HISS+SOC gives the (010) monoclinic Cs2Li3Br5 surface (C2/m) (4.3-Å-thick slab) an electron affinity of 1.61 eV. hybrid DFT (HSE06) predicts that a 2D form of ZrS2Br2 has an electron affinity of 4.31 eV. DFT (r2SCAN) predicts that substitutional vanadium on the Ge site in scheelite-type zirconium orthogermanate (site fraction 1/8) has a substitution energy of -2.15 eV. DFT (PBEsol) gives the (100) surface of UCuAs2 (P4/nmm) (3.9 Å film) a density of states within about 0.2 eV of the Fermi level of 1.757 states/eV per atom, a spin polarisation near the Fermi level of 89.37 % and a largest spin moment on one atom of 1.145 μB. DFT (PBEsol) predicts that monoclinic NaAgAlBS4 (C2) (remark: doubtful: the cell and its end members may not have kept one structure) has an energy of mixing from Ag2AlBS4 and Na2AlBS4 in the I-4 structure of 39.73 meV/atom. AM05 gives the (110) tetragonal Nb5CrMn4 surface (P4/mmm) (8.6-Å-thick slab) a density of states within about 0.2 eV of the Fermi level of 0.829 states/eV per atom, a spin polarisation near the Fermi level of -23.81 % and a largest spin moment on one atom of 2.275 μB. MACE-MPA-0 (machine-learned potential) predicts that monoclinic Pb4ZnSn3Se4Te4 (C2/m) has a shear modulus (Hill average) of 17.64 GPa, a Young's modulus (Hill average) of 45.33 GPa, a highest zone-centre vibration of the computed cell of 168.5 cm⁻¹, a Poisson's ratio (Hill average) of 0.285, a longitudinal speed of sound in a polycrystal of 2.906 km/s and a transverse speed of sound in a polycrystal of 1.593 km/s. vdW-DF2 gives the (11-20) trigonal ZnHfN2 surface (P3m1) (4.8-Å-thick slab) an electron affinity of 2.48 eV. PET-OMat-S (machine-learned potential) gives substitutional Ta on the Ca site in hexagonal CaIn2Bi2 (P6_3/mmc) (site fraction 1/6) a substitution energy of 4.36 eV. DFT (PBEsol) gives the (11-20) hexagonal IrCo2 surface (P-6m2) (5.2-Å-thick slab) (remark: not the ground state) a work function of 4.91 eV. hybrid DFT (HSE06) predicts that the (100) surface of RhCu5 (Cmmm) (7.3 Å film) has a work function of 4.61 eV. DFT (PBEsol) gives substitutional Sn on the Al site (8-fold site) in rhombohedral LaPt4Al3 (R-3m) (site fraction 1/21) a density of states within about 0.4 eV of the Fermi level of 0.312 states/eV per atom. DFT (PBEsol) gives the (110) tetragonal Ti5MoZn4 surface (P4/mmm) (8.9-Å-thick slab) a work function of 4.52 eV. hybrid DFT (HSE06) gives a neutral Zn-on-Au antisite (next to 2 Ag, 3 Au and 7 Zn) in Au5Ag2Zn5 (C2/m) (36-atom cell, from the pure elements) (remark: doubtful: it includes the strain energy of another functional's geometry) a defect formation energy of 0.33 eV. DFT (PBEsol) predicts that substitutional O on the F site (site 1 of 3) in monoclinic CaCuF5 (C2/c) (5% O-doped) (remark: not the ground state; doubtful: the moment doesn't fit the electron count, so bands are partly filled on this k-mesh) has a density of states within about 0.4 eV of the Fermi level of 0.313 states/eV per atom, a spin polarisation near the Fermi level of 7.67 %, a net spin moment of the cell of 6.415 μB and a largest spin moment on one atom of 0.943 μB. hybrid DFT (HSE06) predicts that substitutional Sr on the Cs site in tetragonal CsCl2 (I4/mmm) (site fraction 1/10) (remark: doubtful: the cell's symmetry or starting geometry may have kept it from a lower structure) has a mean distance from the doped site to its 9 nearest neighbours of 3.525 Å. r2SCAN+SOC predicts that substitutional Cd on the In site (site 1 of 3) in monoclinic In3Ga3P2Sb4 (Cm) (site fraction 1/9) (remark: doubtful: it includes the strain energy of another functional's geometry) has a substitution energy of 0.45 eV. DFT (PBEsol) predicts that substitutional Ga on the Si site (site 1 of 2) in trigonal Ti2SiMoC4 (P3m1) (site fraction 1/6) has a substitution energy of 0.78 eV. HISS predicts that the (0001) rhombohedral NiGeO3 surface (R-3) (18.2-Å-thick slab) has an ionization potential of 6.98 eV. PET-OMat-S (machine-learned potential) gives a neutral Cl vacancy (next to 1 Mn) in NaTl2MnCl6 (I4/m) (30-atom cell, from the pure elements) a defect formation energy of 1.10 eV. rev-vdW-DF2+U gives the (110) cubic MgTm surface (Pm-3m) (5.4-Å-thick slab) a work function of 3.45 eV. optB88-vdW gives the (100) surface of Au4Sn2Bi3 (C2/m) (11.8 Å film) (remark: doubtful: it includes the strain energy of another functional's geometry) a surface energy of 0.45 J/m². hybrid DFT (HSE06) gives Mg4YAg (Pmma) (remark: doubtful: it includes the strain energy of another functional's geometry) an energy of formation of -0.15 eV per atom. hybrid DFT (HSE06) gives the (100) surface of MgCd2S2Se (Imm2) (6.2 Å film) a mean distance to the nearest neighbour of 2.480 Å, a distance between the film's outermost nuclei of 4.620 Å and a shortest distance between two atoms of 2.421 Å.